Computed values

GeSi5C5Sn (Pm) (+2% biaxial strain in the (001) plane) was studied in PBE+D3(BJ), where its DOS near E<sub>F</sub> (about ±0.4 eV) equals 0.099 states/eV per atom, its E(ε) − E(0) equals 10.12 meV atom⁻¹ and its average in-plane normal stress (+ tensile, − compressive) equals 6.486 GPa.
Within LDA, Al<sub>2</sub>B<sub>4</sub>N<sub>3</sub>Sb<sub>3</sub> (#156) is found to have a DOS near E<sub>F</sub> (about ±0.4 eV) of 0.253 states/eV per atom.
Sn<sub>3</sub>C<sub>2</sub>Ge (#156) (-1.2% (0001) biaxial strain) was studied in revTPSS, where its DOS near E<sub>F</sub> (about ±0.4 eV) equals 0.220 states/eV per atom.
Within PBEsol, NiCoSi<sub>4</sub> (#166) (+2% (10-10) biaxial strain) is found to have a DOS near E<sub>F</sub> (about ±0.4 eV) of 0.220 states/eV per atom, an E(ε) − E(0) of 9.620 meV atom⁻¹ and an average in-plane normal stress (+ tensile, − compressive) of 5.883 GPa.
Zn6O4SeS (P-3m1) was studied in PBE+D3(BJ), where its DOS near E<sub>F</sub> (about ±0.4 eV) equals 0.092 states/eV per atom.
PtNiSi2 (P21) (+3% biaxial strain in the (001) plane, other dimensions held) was studied in PBE, where its DOS near E<sub>F</sub> (about ±0.4 eV) equals 0.322 states/eV per atom and its average in-plane normal stress (+ tensile, − compressive) equals 9.854 GPa.
NbTa<sub>2</sub>C<sub>3</sub> (#156) (lattice parameters set to Ta<sub>2</sub>NbN<sub>3</sub> values) was studied in PBEsol, where its DOS near E<sub>F</sub> (about ±0.4 eV) equals 0.667 states/eV per atom.
AlV<sub>4</sub>C<sub>3</sub> MAX phase (#194) (+4.5% (0001) biaxial strain) was studied in WC, where its DOS near E<sub>F</sub> (about ±0.4 eV) equals 0.564 states/eV per atom.
Mo<sub>3</sub>NbSe<sub>8</sub> (#25) (-2.25% (001) biaxial strain) was studied in PBE+D3(BJ) (remark: doubtful), where its DOS near E<sub>F</sub> (about ±0.4 eV) equals 0.274 states/eV per atom.
orthorhombic samarium barium copper oxide was studied in r2SCAN, where its DOS near E<sub>F</sub> (about ±0.4 eV) equals 0.300 states/eV per atom, its spin polarization near E<sub>F</sub> equals 34.03 % and its highest spin magnetic moment among all atomic sites equals 4.911 Bohr magnetons.
Within TPSS, nickel (#225) (NSP calculation) (remark: doubtful: the average over energy may be far from the value at the Fermi level itself, and can even change the other way) is found to have a DOS near E<sub>F</sub> (about ±0.4 eV) of 2.159 states/eV per atom.
Ga<sub>4</sub>Na<sub>4</sub>SSe<sub>7</sub> (#156) was studied in r2SCAN+D3(BJ), where its DOS near E<sub>F</sub> (about ±0.4 eV) equals 0.814 states/eV per atom.
Within PBEsol, Ge<sub>2</sub>SbInTe<sub>5</sub> (#156) (-1.2% (0001) biaxial strain) is found to have a DOS near E<sub>F</sub> (about ±0.4 eV) of 0.277 states/eV per atom.
Within r2SCAN, TiW<sub>2</sub>HfO<sub>8</sub> (#10) (-2.4% (001) biaxial strain) is found to have a DOS near E<sub>F</sub> (about ±0.4 eV) of 0.474 states/eV per atom, an E(ε) − E(0) of 10.70 meV atom⁻¹ and an average in-plane normal stress (+ tensile, − compressive) of -6.125 GPa.
Within r2SCAN, TiIr3O8 (P2/m) (+2% uniaxial strain along [001]) is found to have a DOS near E<sub>F</sub> (about ±0.4 eV) of 0.394 states/eV per atom.
NbV<sub>2</sub>TiO<sub>8</sub> (#65) (-1.5% [100] uniaxial strain) was studied in PBE, where its DOS near E<sub>F</sub> (about ±0.4 eV) equals 0.454 states/eV per atom, its spin polarization near E<sub>F</sub> equals 92.76 %, its highest spin magnetic moment among all atomic sites equals 1.354 Bohr magnetons, its E(ε) − E(0) equals 3.428 meV atom⁻¹ and its uniaxial stress (tension positive) equals -6.579 GPa.
NbTaC<sub>2</sub> (#174) (pressure: 2 GPa) was studied in PBE, where its DOS near E<sub>F</sub> (about ±0.4 eV) equals 0.577 states/eV per atom.
Within PBEsol, Co<sub>9</sub>NbTaTi (#99) is found to have a DOS near E<sub>F</sub> (about ±0.4 eV) of 1.204 states/eV per atom.
hexagonal Laves phase Fe<sub>2</sub>Hf (pressure: 15 GPa) was studied in PBE, where its DOS near E<sub>F</sub> (about ±0.4 eV) equals 0.987 states/eV per atom, its spin polarization near E<sub>F</sub> equals -8.73 % and its highest spin magnetic moment among all atomic sites equals 1.533 Bohr magnetons.
Within RPBE, NiCo<sub>3</sub>Si<sub>8</sub> (#12) is found to have a DOS near E<sub>F</sub> (about ±0.4 eV) of 0.264 states/eV per atom.
Within PBEsol, rock-salt HgTe (Fm-3m) (started as P3121) (remark: doubtful: the cell's symmetry or starting geometry may have kept it from a lower structure) is found to have a DOS near E<sub>F</sub> (about ±0.4 eV) of 0.512 states/eV per atom.
Within PBE, Ir<sub>3</sub>WO<sub>8</sub> (#65) is found to have a DOS near E<sub>F</sub> (about ±0.4 eV) of 0.439 states/eV per atom.
Within PBEsol, TaSiC2 (P3m1) (+2% biaxial strain in the (0001) plane) is found to have a DOS near E<sub>F</sub> (about ±0.4 eV) of 0.287 states/eV per atom, an E(ε) − E(0) of 10.39 meV atom⁻¹ and an average in-plane normal stress (+ tensile, − compressive) of 7.157 GPa.
Within PBE, Sn<sub>3</sub>CuAu<sub>2</sub> (#164) is found to have a DOS near E<sub>F</sub> (about ±0.4 eV) of 0.338 states/eV per atom.
Within PBE, V3Se4 (C2/m) (spins ferromagnetic) is found to have a DOS near E<sub>F</sub> (about ±0.4 eV) of 0.596 states/eV per atom, a spin polarization near E<sub>F</sub> of 16.99 % and a highest spin magnetic moment among all atomic sites of 1.616 Bohr magnetons.
Within r2SCAN+rVV10, TaSi<sub>5</sub>C<sub>6</sub> (#156) (+1% (0001) biaxial strain) is found to have a DOS near E<sub>F</sub> (about ±0.4 eV) of 0.151 states/eV per atom.
Within vdW-DF, VAsCl (#38) (-1.5% (100) biaxial strain) is found to have a DOS near E<sub>F</sub> (about ±0.4 eV) of 0.626 states/eV per atom and a spin polarization near E<sub>F</sub> of 7.90 %.
Ta<sub>2</sub>Hf<sub>3</sub>S<sub>6</sub>Se<sub>4</sub> (#156) (+2.4% (0001) biaxial strain) was studied in r2SCAN, where its DOS near E<sub>F</sub> (about ±0.4 eV) equals 0.301 states/eV per atom.
MoWCr<sub>2</sub>N<sub>4</sub> (#156) (+2.4% (0001) biaxial strain) was studied in LDA, where its DOS near E<sub>F</sub> (about ±0.4 eV) equals 0.589 states/eV per atom, its E(ε) − E(0) equals 23.95 meV atom⁻¹ and its average in-plane normal stress (+ tensile, − compressive) equals 17.27 GPa.
Within TPSS, SrMgPt6O8 (Pm-3) (remark: doubtful) is found to have a DOS near E<sub>F</sub> (about ±0.4 eV) of 0.222 states/eV per atom.
TaW<sub>4</sub>Si<sub>7</sub> (#38) (pressure: 4 GPa) was studied in PBEsol, where its DOS near E<sub>F</sub> (about ±0.4 eV) equals 0.338 states/eV per atom.
VNbO4 (Pmma) was studied in r2SCAN+D3(BJ)-ATM, where its DOS near E<sub>F</sub> (about ±0.4 eV) equals 0.330 states/eV per atom, its spin polarization near E<sub>F</sub> equals 59.81 % and its highest spin magnetic moment among all atomic sites equals 1.156 Bohr magnetons.